DFT results

Compound  Space group  System  Method  Remark  Result
Li2C2 (lithium carbide)  Immm  temperature: 300 K  r2SCAN meta-GGA  -  four-phonon percentage of the total scattering rate of heat-carrying phonons 19; percentage of κ_lat carried by phonon coherences 3
zirconium-aluminum-oxygen glass (18.2 at.% Zr, 18.2 at.% Al and 63.6 at.% O)  -  silver in an interstitial position, averaged over sites  HSE06 hybrid DFT  this method missed its lab check; a learned potential made the glass  vertical (Franck–Condon) 0 → -1 transition level above the VBM 4.88 eV; EC − Et, vertical transition 0 → -1 0.45 eV; vertical (Franck–Condon) -1 → 0 transition level above the VBM 2.52 eV; EC − Et, vertical transition -1 → 0 2.81 eV
Ga3 Pt1 Zr3  C2/m  -  r2SCAN meta-GGA  -  EFG Vzz (Pt) 20.0 ×10²¹ V/m²; Pt-site field-gradient asymmetry parameter 0.34
Mn1 O6 Ta1 V1  P-31c  -  r²SCAN + spin-orbit coupling  -  Mn orbital magnetic moment (spin quantization axis along [1 −1 0]) -0.003 μB
SrAl12O19  P63/mmc  electrons  HSE06 + spin-orbit coupling  -  maximum power factor per unit relaxation time (PF/τ) at 300 K 2.7 ×10¹⁰ W/(m K² s); maximum power factor per unit relaxation time (PF/τ) at 600 K 7.4 ×10¹⁰ W/(m K² s); maximum power factor per unit relaxation time (PF/τ) at 900 K 12 ×10¹⁰ W/(m K² s)
In0.75Al0.25As/In0.5Al0.5As0.125P0.875 on InP(001)  -  -  HSE06 + spin-orbit coupling  -  conduction band offset (second layer relative to the first layer) 0.586 eV
chalcopyrite In0.5Ga0.5As  -  arsenic-on-gallium antisite defect  HSE06 hybrid DFT  further charges may be stable  trap level Et − Ev (2+/+) 0.49 eV; trap depth Ec − Et (2+/+) 0.37 eV; trap level Et − Ev (+/0) 0.84 eV; trap depth Ec − Et (+/0) 0.02 eV
P-4m2 AlInAs2(001) [zincblende (100)]/Pnma SrHfO3(010) interface  -  -  r²SCAN+rVV10 with HSE06 band edges  this method missed its lab check  valence band offset (film relative to the substrate) 2.70 eV; conduction band offset (film relative to the substrate) -1.65 eV
Rh6IrZn  C2/m  -  r2SCAN meta-GGA  -  EFG Vzz (Ir) 4.00 ×10²¹ V/m²; Ir-site field-gradient asymmetry parameter 0.63; absolute value of eQV_zz/h at the iridium nucleus 78.8 MHz; highest ν_NQR(Ir) 42.0 MHz
Ba2Sr6RhPt  Fm-3m  -  r2SCAN meta-GGA  -  EFG Vzz (Ba) 0.00 ×10²¹ V/m²; EFG Vzz (Sr) -8.51 ×10²¹ V/m²; Sr-site field-gradient asymmetry parameter 0.00; absolute value of eQV_zz/h at the strontium nucleus 62.8 MHz; highest ν_NQR(Sr) 10.5 MHz; EFG Vzz (Rh) 0.00 ×10²¹ V/m²
Au1 La4 S2 Se1  P2/m  -  r²SCAN+rVV10  -  EFG Vzz (Au) -15.1 ×10²¹ V/m²; Au-site field-gradient asymmetry parameter 0.73; absolute value of eQV_zz/h at the gold nucleus 200 MHz; highest ν_NQR(Au) 109 MHz
K2MoO2S2 (potassium dithiomolybdate)  C2/c  -  r²SCAN+rVV10 and r²SCAN  -  polaronic electron mass 5.4 m0
La1 Nb7 O19  P321  holes  r²SCAN + spin-orbit coupling  -  Seebeck coefficient at 300 K and a carrier concentration of 1e+18 cm⁻³ 591 uV/K; Seebeck coefficient at 300 K and a carrier concentration of 1e+19 cm⁻³ 395 uV/K; Seebeck coefficient at 300 K and a carrier concentration of 1e+20 cm⁻³ 210 uV/K; Seebeck coefficient at 300 K and a carrier concentration of 1e+21 cm⁻³ 15 uV/K
Ag4 Mg5 Pt1  P4/mmm  -  r2SCAN meta-GGA  -  EFG Vzz (Pt) 2.16 ×10²¹ V/m²; Pt-site field-gradient asymmetry parameter 0.00
P1 Rh1 Se1  P213  fluorine replacing selenium  HSE06 hybrid DFT  further charges may be stable  trap level Et − Ev (+/0) 1.66 eV; trap depth Ec − Et (+/0) 0.19 eV
Ni1 O4 Sr2  Fd-3m  -  r2SCAN meta-GGA  -  spin-wave stiffness constant D 45 meV Å²; Aex 0.67 pJ/m
Fe3 Ni3 Pd2  Pmmm  -  r²SCAN + spin-orbit coupling  -  Pd orbital magnetic moment (spin quantization axis along b) 0.029 μB; mL(Pd) with spins along the a direction 0.029 μB
MgHgSe2  Pmn21  -  r²SCAN+rVV10  -  square root of the per-axis mean-square displacement (MSD) of Mg at 298 K 0.136 Å; square root of the per-axis mean-square displacement (MSD) of Hg at 298 K 0.199 Å; square root of the per-axis mean-square displacement (MSD) of Se at 298 K 0.139 Å
Ac1 Ag1 Hg1  P-6m2  -  r2SCAN meta-GGA  -  EFG Vzz (Hg) 38.6 ×10²¹ V/m²; Hg-site field-gradient asymmetry parameter 0.00
O  Fmmm  -  r²SCAN+rVV10  -  E(VB) − E(VB−1) in the spin channel of the valence-band maximum 0.33 eV
LaMnO3  C2/c  -  r²SCAN+U  -  maximum plasma frequency 1.57 eV
K3Ca2TcO6  C2/m  -  r²SCAN shifted to the HSE06 gap  -  real part of the complex refractive index at 589 nm 1.28; linear absorption coefficient (direct transitions, 589 nm) 9.2 per μm
3R-tungsten diselenide  -  tungsten vacancy  HSE06 hybrid DFT  further charges may be stable  trap level Et − Ev (+/0) 0.06 eV; trap depth Ec − Et (+/0) 1.49 eV; trap level Et − Ev (0/−) 0.49 eV; trap depth Ec − Et (0/−) 1.05 eV; trap level Et − Ev (−/2−) 0.96 eV; trap depth Ec − Et (−/2−) 0.58 eV
Li3 O6 Sb1 Zn2  C2/m  tungsten replacing antimony  r²SCAN with HSE06 band edges  -  classical nonradiative hole-trapping barrier (defect charge 0 before capture) 1.39 eV
Au4 Cu2 Y1  I4/mmm  -  r2SCAN meta-GGA  -  Cu-site field-gradient asymmetry parameter 0.00
Ir1 La2 Sn2  C2/m  -  r2SCAN meta-GGA  -  EFG Vzz (Ir) 15.5 ×10²¹ V/m²; Ir-site field-gradient asymmetry parameter 0.12; absolute value of eQV_zz/h at the iridium nucleus 306 MHz; highest ν_NQR(Ir) 154 MHz
Cr1 Pd4 V1  P4/mmm  -  r2SCAN meta-GGA  -  EFG Vzz (V) -1.27 ×10²¹ V/m²; V-site field-gradient asymmetry parameter 0.37; absolute value of eQV_zz/h at the vanadium nucleus 1.59 MHz; highest ν_NQR(V) 0.337 MHz; EFG Vzz (Cr) -0.28 ×10²¹ V/m²; Cr-site field-gradient asymmetry parameter 0.13
Se0.85Sb0.15 glass  -  -  r²SCAN+rVV10  -  ⟨CN⟩ 2.169; ΔEf -0.011 eV atom⁻¹
O4 Sb1 Y1  P-1  -  r2SCAN meta-GGA  -  valence-band Fröhlich constant 8.61
Rb2MnF6 (rubidium hexafluoromanganate(IV))  P63mc  -  r²SCAN+U  -  square root of the per-axis mean-square displacement (MSD) of Rb at 0 K 0.052 Å; square root of the per-axis mean-square displacement (MSD) of Mn at 0 K 0.044 Å; square root of the per-axis mean-square displacement (MSD) of F at 0 K 0.070 Å
Ta2NiS5 (tantalum nickel sulfide)  Cmcm  electrons  HSE06 + spin-orbit coupling  -  Seebeck coefficient at 900 K and a carrier concentration of 1e+18 cm⁻³ 15 uV/K
silicon-I  -  defect pair of a substitutional tin dopant and a substitutional indium dopant  HSE06 hybrid DFT  -  trap level Et − Ev (0/−) 0.36 eV; trap depth Ec − Et (0/−) 0.78 eV